Simulation summary

We ran PBEsol ΔSCF on r²SCAN+rVV10 geometries on a W atom (in Cl2OW; bonded to O and 2 Cl, and to 3 Si and 3 Co of the surface) of reacted WOCl4 (split into Cl2OW (on Co and Si), Cl (on Si) and Cl (on Co and Si)) on clean Si-Co-Si trilayer-terminated CoSi2(111) (surface coverage 0.91 nm⁻²) (remark: not checked against measurements; other products may be lower; less sure for a transition metal in a compound) and found that its work-function-corrected W 4f7/2 binding-energy shift (φ of the adsorbate-free surface added) relative to W coordinated by O and 4 Cl in the free WOCl4 molecule is -5.35 eV.